Simulation summary

At the r²SCAN+rVV10 level, the ligand transfer F* + B(CH3)3 → CH3* + BF(CH3)2, which hands CH3 to a top Al atom (originally bonded to 4 F and 2 O) on AlOF in the amorphous phase (cell area 1.39 nm²) (remark: one site of one small amorphous model; the starting site has a lower form) shows a length of the new C-Al bond in the product of 1.93 Å.

At the r²SCAN+rVV10 level, the etch step *AlCl + HCl(g) → *AlCl-Cl + H (on 1 O) (HCl splitting its H-Cl bond; once the site has reacted with 1 HCl) on adsorbate-free α-Al2O3(1-102) (in-plane cell area of 1.22 nm²) shows a highest occupied level of the slab (before the step, relative to vacuum) of -6.97 eV and a lowest unoccupied level of the slab (before the step, relative to vacuum) of -2.26 eV.

According to TASK on r²SCAN geometries, anatase TiO2 (I41/amd) with a 3.12% Ge fraction on the Ti sublattice (9.1×10²⁰ cm⁻³) (periodic dopants in charge state q = 0, undoped lattice parameters from r2SCAN, w/o SOC) (remark: not checked against measurements) has a number of free carriers per dopant in the host's bands of 0.00.

At the ωB97X-D3(BJ) level, an intermediate of the gas-phase protolysis Ir(hfac)(CO)2 + HI → IrI(CO)2 + Hhfac (singlet, whose only reacting bonds are the old Ir-O and the new Ir-I; Hhfac: hexafluoroacetylacetone (enol), hfac: hexafluoroacetylacetonate) shows a Ir-O distance (bond that the reaction breaks) of 2.07 Å, a Ir-O Mayer bond order (bond that the reaction breaks) of 0.68, a H-I distance (bond that the reaction breaks) of 2.98 Å, a H-I Mayer bond order (bond that the reaction breaks) of 0.04, a Ir-I distance (bond that the reaction forms) of 2.62 Å and a Ir-I Mayer bond order (bond that the reaction forms) of 0.79.

According to PBEsol on r²SCAN+rVV10 geometries, a wurtzite-phase Al0.67Sc0.33N(0001) layer between two platinum (111) contacts held at the same potential (8 cation planes thick, ordered alloy with zigzag chains of the rarer cation, fcc Pt strained to fit the film, abrupt single-domain model, with Ti in place of the metal of the electrode's first plane at its top interface) (remark: not checked against measurements; an electrode reconstructed) has a difference between the polarities in the two interfaces' mean electron barrier (polarized up minus down) of -0.18 eV and an energy difference between the polarities (polarized up minus down) of 2.92 J/m².

According to PBEsol, wurtzite ZnO with Li on 25% of the cation sites and In on 25% of the cation sites (stress-free, one quasi-random Zn24Li12In12O48 cell, uniform polarization reversal through the layered hexagonal structure) (remark: the same calculation in r2SCAN+rVV10 missed its lab check; real films switch at far lower fields) has an intrinsic coercive field from the path's steepest slope (forward) of 6.5 MV/cm and an intrinsic coercive field from the path's steepest slope (backward) of 7.0 MV/cm.

At the r²SCAN with semicore states level, an O atom (bonded to 1 Ga and 3 Zn at 1.87 to 2.11 Å) in amorphous multicomponent oxide with In, Ga and Zn cations in a mole ratio of 5:1:3 (sample 5, generated by quenching, no defect introduced) (remark: such values missed their lab check; a learned potential made the glass; the sign means little, as η is near 1) shows a quadrupole coupling C_Q of ¹⁷O of -2.81 MHz.

At the r2SCAN level, an In atom (bonded to 5 O; 2.95 Å from the defect) at interstitial H (charge +1; as a hydroxyl; nearest metals Zn at 2.3 Å, Zn at 2.3 Å, Zn at 2.6 Å, Zn at 2.9 Å and In at 3.0 Å) in amorphous In-Zn-O with In:Zn = 1:1 (remark: not checked against measurements; a learned potential made the glass; without the cell's charged background, about 0.2 eV higher per unit of positive charge; with the core hole its sign may differ) shows an initial-state In 1s binding-energy shift (relative to its element's mean in the defect-free film) of 0.38 eV and an initial-state In 1s binding-energy shift (relative to the same atom without the defect) of 0.09 eV.

According to DD-RSH-CAM, Pb on Ta's site in Ta3N5 in Cmcm (on the 8f site with 6 N neighbours at a mean 2.09 Å) (remark: spin-orbit coupling matters here, and is left out; this method missed its lab check) has a transition level above valence band (+3/-1) of 1.13 eV and a transition level below conduction band (+3/-1) of 1.18 eV.

According to finite-field PBEsol, those unreacted O-H bonds that were held in place (3 per cell) around the step O-SiMe3* + ZrCl4 → O-ZrCl3* + SiMe3Cl (earlier: SiMe3(NMe2) binds at O-H and loses NMe2 as HNMe2) on α-cristobalite SiO2(101) slab bearing 4.9 single silanols (≡Si-OH) per square nanometer of surface (simulation cell of 1.6 nm²) (remark: not checked against measurements; each bond is taken as a local mode) has a summed infrared intensity of their stretches (before the step, field normal to the surface) of 24 km/mol.

At the PBEsol on HSE06 geometries level, a substitutional Mg impurity in germanium (Ge) (at the measured lattice, charge -1, spin 1/2, about Cs symmetry, nucleus: Ge with 3 Ge at 2.42 to 2.44 Å and 1 Mg at 2.51 Å, 4.17 Å from the atom with the most spin, mean of 2 alike) (remark: not fully relaxed; probably depends on the cell's size; sensitive to the k-mesh) shows a net spin on the atom (in its Voronoi cell) of 0.026 electrons.

At the BEEF-vdW on rescaled rev-vdW-DF2 geometries level, substitutional Mo at the Ti site 0.2 Å below the Si/Ti-terminated Ti5Si3(0001) surface (remark: the same calculation in rev-vdW-DF2 missed its lab check on pure metals) shows a substitution energy (Mo taken from solid Mo, Ti returned to solid Ti) of 0.57 eV and a segregation energy (from the like site 5.1 Å deep, negative if this site is favored) of -0.12 eV.

At the r²SCAN+rVV10//rev-vdW-DF2 level, the reaction CH3CH(CH3)OH* → CH3CH(CH2)OH* + H* on Ru(0001) precovered with 5.9 Cl per nm² (1.02 nm² cell) (remark: the same calculation in rev-vdW-DF2 missed its lab check on clean surfaces' barriers; any barrier to entering the layer is left out) shows an energy of the transition state relative to the gas-phase reactant of -0.43 eV.

According to r2SCAN, one additional S atom incorporated in an amorphous TiN matrix (in one cell, at the highest saddle of the easiest endless path, with nearby atoms N 1.66, Ti 2.29, Ti 2.35, Ti 2.47, Ti 2.82 Å away, without zero-point energy) (remark: not checked against measurements; a site's energy may be too low, if the glass itself settled; a most stable site has a host atom moved to another place, and a lower one may have been missed; one hop may have a higher saddle; for H in metallic glasses such barriers are mostly above the measured ones; a learned potential made the glass) has an activation energy of diffusion of 5.54 eV.

According to r²SCAN+rVV10, an isolated slab with 6 metal-atom layers built from bulk ferroelectric Pca21 ZrO2 in the (001) orientation (polar axis ∥ c, 1×2 cell (53 Å²), per cell: 2 OH⁻ added on the (+) face, as many H⁺ on the (−) face, 2 mid-film Zr replaced by In, 1 O vacancy) (remark: not checked against measurements; includes a rearrangement of a face; sensitive to the arrangement of H; its sign can depend on which middle layer the dopants took) has a change on doping in the vacuum-level step (polarization's positive face minus polarization's negative face) of -1.35 eV.

According to PBE0-D3(BJ)//ωB97X-D3(BJ), the gas-phase dissociative electron attachment e⁻ + TeCl(NEt2) → TeCl + NEt2⁻ (remark: not checked against measurements) has a thermochemical threshold energy at 0 K of 1.32 eV.